Computed values

Crystal; System; Method; Remark; E_ads of the unreacted molecule (negative = bound) [eV]; Energy of reaction between isolated reactants and isolated products [eV]; Reaction energy at the most stable site found, from separated reactants to separated products [eV]; Energy of the adsorbed products relative to the separated reactants, before desorption [eV]; ΔE_des of the gaseous product [eV]
α-cristobalite SiO2(101) with 4.9 single silanols per nm²; "reaction O-Fe(C5H5)* + N2H4 → O-Fe(NHNH2)* + CpH (co-reactant's ligand exchange; following O-H* + FeCp2 → O-Fe(C5H5)* + CpH; the grafted Fe is bonded to one O and one OH of the surface), 1.63 nm² cell"; rev-vdW-DF2//r2SCAN+rVV10; not checked against measurements; -1.06; 0.59; 0.53; -0.51; 1.10